Simulation summary

At the PET-OMat-S (machine-learned potential) level, Cd2Hg2S5Zn (I-4m2, #119) shows a G_Hill of 18.71 GPa, a VRH Young's modulus of 50.36 GPa, a C11 of 84.77 GPa, a C12 of 29.92 GPa, a C13 of 47.77 GPa and a C33 of 69.67 GPa.

At the PET-OMat-S (machine-learned potential) level, Ga2S8Zn5 (I-4m2, #119) shows a G_Hill of 31.54 GPa, a VRH Young's modulus of 79.74 GPa, a C11 of 101.5 GPa, a C12 of 21.89 GPa, a C13 of 44.57 GPa and a C33 of 82.01 GPa.

According to MACE-MPA-0 (machine-learned potential), Cd2CsNa2O4Rb (Cm, #8) has a G_Hill of 10.93 GPa, a VRH Young's modulus of 29.90 GPa, a highest Gamma-point phonon wavenumber of the calculated cell of 445.3 1/cm, a Poisson's ratio (Hill) of 0.368, an aggregate compressional wave velocity V_P of 3.393 km/s and a polycrystalline shear wave velocity of 1.550 km/s.

At the DFT-LDA level, InAsO4 (I41/a) shows a G_Hill of 59.03 GPa, a VRH Young's modulus of 159.3 GPa, a C11 of 323.9 GPa, a C12 of 154.6 GPa and a C13 of 125.5 GPa.

At the GGA-PBEsol level, GaInSb2 (P3m1, #156) shows a G_Hill of 23.33 GPa, a VRH Young's modulus of 59.91 GPa, a C11 of 81.76 GPa, a C12 of 29.18 GPa, a C13 of 26.29 GPa and a C33 of 88.71 GPa.

At the GGA-PBEsol level, Cu2ZnSiSe4 (I-42m) shows a G_Hill of 29.97 GPa, a VRH Young's modulus of 79.17 GPa, a C11 of 99.13 GPa, a C12 of 60.58 GPa and a C13 of 61.40 GPa.

According to GGA-PBEsol, K5P2Rb (P3m1, #156) has a G_Hill of 6.66 GPa, a VRH Young's modulus of 17.40 GPa, a C11 of 25.27 GPa, a C12 of 14.33 GPa and a C13 of 5.71 GPa.

At the PET-OMat-S (machine-learned potential) level, NiPt2W (Pmmm, #47) shows a G_Hill of 107.9 GPa, a VRH Young's modulus of 282.9 GPa, a Poisson's ratio (Hill) of 0.311, an aggregate compressional wave velocity V_P of 4.651 km/s, a polycrystalline shear wave velocity of 2.435 km/s and a Debye temperature from elastic constants of 333.1 K.

At the PET-MAD-S 1.6 (machine-learned potential) level, AuBrRb2 (Fm-3m, #225) shows a G_Hill of 18.58 GPa, a VRH Young's modulus of 44.29 GPa, a C11 of 49.47 GPa, a C12 of 11.23 GPa, a C44 of 18.22 GPa and a Poisson's ratio (Hill) of 0.192.

At the PET-OMat-S (machine-learned potential) level, Cd3MoN4 (Pmn2_1, #31) shows a G_Hill of 36.71 GPa, a VRH Young's modulus of 99.08 GPa, a Poisson's ratio (Hill) of 0.349, an aggregate compressional wave velocity V_P of 4.954 km/s, a polycrystalline shear wave velocity of 2.383 km/s and a Debye temperature from elastic constants of 318.5 K.

According to PET-OMat-S (machine-learned potential), NiPd2Ta (P4/mmm, #123) has a G_Hill of 44.76 GPa, a VRH Young's modulus of 125.0 GPa, a C11 of 241.9 GPa, a C12 of 185.4 GPa, a C13 of 174.9 GPa and a C33 of 249.6 GPa.

According to SevenNet-l3i5 (machine-learned potential), MgOSc3 (Pm-3m, #221) has a G_Hill of 37.27 GPa, a VRH Young's modulus of 99.55 GPa, a C11 of 139.3 GPa, a C12 of 81.85 GPa, a C44 of 44.38 GPa and a Poisson's ratio (Hill) of 0.336.